Calculated properties

According to r2SCAN, an O atom (bonded to 3 In; to 2 In and 1 Ga without the defect; 2.54 Å from the defect) at interstitial H (charge -1; as a hydroxyl; nearest metals Zn at 2.6 Å, Zn at 2.7 Å, Zn at 2.8 Å, In at 2.9 Å and In at 3.3 Å) in amorphous InGaZnO4 (cooled at 270 K/ps) (remark: such values missed their lab check; a learned potential made the glass; metals trap two of the electrons, and in HSE06 such forms are almost never as stable as charge +1; includes a lasting rearrangement of the glass) has a quadrupole coupling C_Q of ¹⁷O of 5.09 MHz and a field-gradient asymmetry η of 0.34.
At the r2SCAN on r2SCAN+rVV10 geometries level, a surface Mo atom (bonded to 10 Mo, and to O of the adsorbate; 0.1 Å above the adsorbate-free surface's top heavy atom; one of 2 alike) beside intact adsorbed MeSO3H on adsorbate-free Mo (110) facet (adsorbed at a surface density of 0.89 × 10¹⁴ per cm²) (remark: at best metastable, as a reacted form is lower) shows a Bader charge of Mo (ground state) of 0.14 e and a Bader charge of Mo (with the core hole, counting its charge) of -0.29 e.
According to transition-state theory on optB88-vdW//r2SCAN+rVV10, RuO4 adsorbed on a full inhibitor layer of butylphosphonic acid (bound by BuPO3H2 + OH* → PC4H10O3* + H2O; 0.7 per nm²) on methylated amorphous SiO2 (a model of SiOCH), with 2.8 Si-CH3 and 1.4 OH per nm² (1.45 nm² cell, gas at 10 Pa) (remark: not checked against measurements; one patch of a glass that a learned potential made; the slab may have a lower form; with estimated vibrations) has a log10 of the equilibrium fractional coverage by the intact molecule, ignoring reactions (250 °C) of -7.6.
According to r2SCAN+rVV10, a free-standing (110)-oriented film of polar orthorhombic HfO₂ (Pmn21, 5 cation layers thick) (indices based on a 3.4 × 5.1 × 3.8 Å unit cell, bare surfaces) (remark: not checked against measurements) has a mean bond length in cation layer 1 (counted from the surface, mean of both faces) of 2.114 Å, a mean bond length in cation layer 2 (counted from the surface, mean of both faces) of 2.126 Å and a mean bond length in cation layer 3 (counted from the surface, mean of both faces) of 2.129 Å.
At the HSE06 level, the Hᵢ-Oᵢ complex in diamond cubic Si (lowest formation energy configuration for each q) shows a transition level above valence band (+1/-1) of 0.70 eV, a pressure coefficient of the transition level's height above the valence band (+1/-1) of -16 meV/GPa and a pressure coefficient of the transition level's depth below the conduction band (+1/-1) of -2 meV/GPa.
At the optB88-vdW//r2SCAN+rVV10 level, the reaction Ru(cymene)(chd) → Ru(cymene)* + chd* (Ru(cymene)(chd) = (1,3-cyclohexadiene)(p-cymene)ruthenium) at a full inhibitor layer of aniline (bound by aniline → C6H6N* + ½ H2; 1.9 per nm²) on bare (0001) face of ruthenium (lateral cell area: 1.57 nm²) (remark: not checked against measurements; a spectator ligand has slipped on or left its metal; its electronic state is in doubt) shows a reaction energy (from the separated reactants to the adsorbed products) of 0.20 eV.